Computed values

Ag2CuSbTe4 (I-42m), (001) surface
functional: r²SCAN+rVV10
remark: perhaps lowered by a distortion
surface energy: 0.32 J m⁻²

NaSc3S4 (R-3m), (0001) surface
functional: r²SCAN+rVV10
surface energy: 0.80 J m⁻²

AlCrP2O2N4 (P21/m), (100) surface
functional: r2SCAN
surface energy: 0.99 J m⁻²

cadmium chloride (CdCl₂) (No. 164), (011̄3) face
functional: r²SCAN+rVV10
surface energy: 0.24 J m⁻²

(110)-oriented OsRu₃Si₄ surface (No. 229)
functional: r2SCAN
surface energy: 1.73 J m⁻²

(311̄)-oriented Sn₂Tl₂S₃ surface (No. 15)
functional: r²SCAN+rVV10
surface energy: 0.34 J m⁻²

(101̄0)-oriented InZn surface (No. 194)
functional: r²SCAN+rVV10
surface energy: 0.87 J m⁻²

CsHg3Cd3GeAs3Se12 (R3), (10-11) surface
functional: r²SCAN+rVV10
surface energy: 0.45 J m⁻²

Nb6PtAl (Pm-3), (321) surface
functional: r2SCAN
surface energy: 2.42 J m⁻²

(202̄1)-oriented V₄CAs₃ surface (No. 194)
functional: PBEsol
surface energy: 2.10 J m⁻²

Tl2SnCl6 (Fm-3m), (111) surface
functional: r2SCAN
surface energy: 0.07 J m⁻²

(010)-oriented Ga₁₂Zn₅O₂N₁₄ surface (No. 6)
functional: r2SCAN
surface energy: 1.65 J m⁻²

(100)-oriented Pt₂Sc₂GeTe surface (No. 122)
functional: r2SCAN
surface energy: 1.20 J m⁻²

(101)-oriented BeRu₄TiSi₂ surface (No. 141)
functional: r2SCAN
surface energy: 2.75 J m⁻²

(001)-oriented PtTa₄P surface (No. 124)
functional: r2SCAN
surface energy: 2.41 J m⁻²

alpha-SrCN2 (Pnma), (111) surface
functional: r2SCAN
surface energy: 0.58 J m⁻²